Simulation summary

compound & symmetry & system & method & remark & electron affinity [eV] & observed \\
\hline
ordered Sc$_{0.5}$In$_{0.5}$N & Pmc2$_1$, #26 & (010) facet, slab thickness = 6.1 Å & DFT (PBEsol) & - & 4.07 & - \\
AlBAs$_2$ & R3m, #160 & (11$\bar{2}$0) facet, slab thickness = 3.7 Å & DFT (PBEsol) & - & 4.40 & - \\
Hf$_2$N$_2$Se & P6$_3$/mmc, #194 & (11$\bar{2}$0) facet, slab thickness = 3.6 Å & DFT (PBEsol) & - & 4.57 & - \\
YGaSe$_2$ & R$\bar{3}$m, #166 & (11$\bar{2}$0) facet, slab thickness = 4.0 Å & hybrid DFT (HSE06) & - & 2.99 & - \\
silver metagermanate & Cmc2$_1$, #36 & (100) facet, slab thickness = 4.8 Å & MS-PBEl & - & 4.09 & - \\
ordered CdS$_{0.6}$Se$_{0.2}$Te$_{0.2}$ & Imm2, #44 & (010) facet, slab thickness = 8.5 Å & BEEF-vdW & - & 4.48 & - \\
LiAuS$_2$ & C2/m, #12 & (100) facet, slab thickness = 6.7 Å & DFT (PBEsol) & - & 5.28 & - \\
cesium selenide & Fdd2, #43 & (010) facet, slab thickness = 9.6 Å & HISS & - & 0.71 & - \\
indium(III) telluride & R$\bar{3}$c, #167 & (10$\bar{1}$1) facet, slab thickness = 9.2 Å & hybrid DFT (HSE06) & - & 4.83 & - \\
Y$_2$CN$_2$O$_2$ & P$\bar{3}$m1, #164 & (11$\bar{2}$0) facet, slab thickness = 9.2 Å & r²SCAN+rVV10 & - & 1.28 & - \\
CdZn4O5 & I-4 & (100) surface, 3.7 Å film & r²SCAN+D4 & - & 4.83 & - \\
ordered Mg$_{0.2}$Cd$_{0.4}$Hg$_{0.4}$S & I$\bar{4}$m2, #119 & (100) facet, slab thickness = 6.2 Å & DFT (r2SCAN) & - & 4.29 & - \\
ordered Ga$_{0.75}$Al$_{0.25}$P$_{0.75}$As$_{0.25}$ & Pmm2, #25 & (010) facet, slab thickness = 9.7 Å & DFT (PBEsol) & - & 4.51 & - \\
cotunnite lead chloride & Pnma, #62 & (001) facet, slab thickness = 5.0 Å & DFT-LDA & - & 4.91 & - \\
CdZn$_2$Se$_3$ & - & neutral Zn-on-Cd antisite (Zn$_{Cd}$) in a sheet, simulation box of 36 atoms & DFT-LDA & - & 4.17 & - \\
ordered Mg$_{0.5}$Cd$_{0.5}$S & Pna2$_1$, #33 & (100) facet, slab thickness = 7.1 Å & MS-PBEl & - & 3.39 & - \\
KBiSSe & R3m, #160 & (11$\bar{2}$0) facet, slab thickness = 4.2 Å & DFT (PBEsol) & - & 2.34 & - \\
CaTiF6 & C2/m & (100) surface, 4.1 Å film & HSEsol & - & 3.82 & - \\
ordered In$_{0.4}$Al$_{0.6}$P & C2, #5 & (100) facet, slab thickness = 4.4 Å & HSEsol & - & 3.92 & - \\
ramsdellite titanium dioxide & - & (100) facet, slab thickness = 14.1 Å & DFT (PBEsol) & - & 5.28 & TiO2 (rutile, P42/mnm): electron affinity 4 eV (single crystal, derived from Au barrier height, assuming effective mass 9 m0, Au Schottky barrier) \\
ordered Sc$_2$CS$_{0.5}$Se$_{0.5}$ & P$\bar{6}$m2, #187 & (11$\bar{2}$0) facet, slab thickness = 5.2 Å & DFT-LDA & - & 3.92 & - \\
Cd$_2$HgSeTe$_2$ & Cm, #8 & (010) facet, slab thickness = 9.0 Å & DFT-LDA & - & 4.50 & - \\
Pt3TeS5 & Cm & sheet, 2 layers & DFT-LDA & doubtful & 4.51 & - \\
KNaMoO$_2$F$_4$ & P4/nmm, #129 & (100) facet, slab thickness = 12.0 Å & DFT (r2SCAN) & doubtful: the cells may differ in a second way, such as a distortion that only some of them made, so their differences needn't come from the stated change & 4.18 & - \\
hexagonal gallium phosphide & - & (11$\bar{2}$0) facet, slab thickness = 3.8 Å & DFT (PBEsol) & - & 3.89 & GaP (F-43m): electron affinity 4 eV (300 K) \\
As & P-3m1 & sheet, 1 layer & OFR2 & - & 3.69 & - \\
AgS2 & Fmmm & sheet, 2 layers & DFT-LDA & - & 5.42 & - \\
ordered In$_{0.5}$Ga$_{0.5}$Sb & I$\bar{4}$2d, #122 & (110) facet, slab thickness = 6.7 Å & DFT (PBEsol) & - & 4.53 & - \\
ordered Al$_{0.5}$Ga$_{0.5}$N & P3m1, #156 & (11$\bar{2}$0) facet, slab thickness = 6.3 Å & DFT-LDA & - & 3.86 & - \\
Pb$_3$S$_2$Se & C2/c, #15 & (010) facet, slab thickness = 19.0 Å & sX-LDA & - & 4.39 & - \\
Sr2SbBr & R-3m & (11-20) surface, 11.9 Å film & DFT-LDA & - & 3.35 & - \\
ordered Sn$_{0.6}$Ge$_{0.4}$S$_{0.4}$Se$_{1.6}$ & Cm, #8 & 2D form, 2-layer slab & r²SCAN+D3(BJ) & doubtful & 5.65 & - \\